{"formula": "orthorhombic GeS", "xc": "DFT-LDA", "computed bandgap energy [eV]": 1.0, "expt.": "band gap 1.6 eV"}
{"formula": "CoAuIn2Al2(11-20) slab", "sg": "R-3m", "case": "6.3 Å film", "xc": "GGA-PBEsol", "near-Fermi-level density of states (DOS, window half-width ≈ 0.2 eV) [states/eV per atom]": 0.654}